First-principles data

We ran PBEsol on CCsFO3Sr (P-6m2, #187) (+0.75% (11-20) biaxial strain) and found that its energy relative to the unstrained cell is 0.531 meV/atom and its mean in-plane stress, positive in tension is 0.648 GPa.

When AsSc2Te (R-3m, #166) is calculated with PBEsol, the formation energy is -1.37 eV/atom.

We ran PET-OMat-S+D3(BJ) (machine-learned potential) on Pb3Hg3SeTe5 (Pmm2) and found that its lowest optical phonon at the zone centre (negative if imaginary) is -38.06 cm⁻¹.

We ran PBEsol on Al2Ga3N2P3 (R3m, #160) and found that its lowest optical phonon at the zone centre (negative if imaginary) is 58.46 cm⁻¹.

When Hf4N2PSn (P-6m2, #187) is calculated with PBEsol, the bulk modulus is 180 GPa.

When ScAlTa2O8 (P2/m) is calculated with HLE17 (remark: doubtful), the electron effective mass is 1.16 m_e.

We ran WC on PtAg3 (Pm-3m) (-1% uniaxial strain along [001]) (remark: without LO-TO splitting) and found that its highest zone-center phonon is 193 cm-1.

When AgNi7 (Fm-3m, #225) is calculated with r2SCAN-L, the magnetic moment is 0.50 μB/atom.

When Mg2AuRh (P4/mmm) is calculated with LDA, the formation energy is -0.59 eV/atom.

When BaBiBrCa (R-3m, #166) is calculated with r2SCAN, the formation energy is -1.71 eV/atom.

When GaLiS2 (I-42d, #122) is calculated with rev-vdW-DF2, the formation energy is -1.15 eV/atom.

We ran HSE06 on Co3Fe2Ni (P4mm, #99) and found that its magnetic moment is 2.04 μB/atom.

When 2H-Au (+1% [11-20] uniaxial strain, lateral dimensions fixed) is calculated with LDA (remark: without LO-TO splitting), the highest zone-center phonon is 158 cm-1.

When Ca6Mg2N (Fm-3m, #225) is calculated with r2SCAN, the Poisson's ratio (Hill average) is 0.280, the longitudinal speed of sound in a polycrystal is 5.138 km/s, the transverse speed of sound in a polycrystal is 2.841 km/s and the elastic Debye temperature is 301.0 K.

When GePt (R-3m, #166) is calculated with PBEsol, the density of states within about 0.2 eV of the Fermi level is 0.345 states/eV per atom, the mean Fermi velocity is 10.12 10⁵ m/s, the Drude plasma energy (mean over directions) is 7.653 eV, the Drude plasma energy (in the basal plane) is 7.914 eV, the Drude plasma energy (along c) is 7.104 eV and the resistivity times mean free path, ρλ (mean over directions) is 9.188 10⁻¹⁶ Ω m².

We ran r2SCAN on FrGaO2 (I-42d) (-3.6% biaxial strain in the (001) plane) and found that its theoretical band gap is 3.63 eV.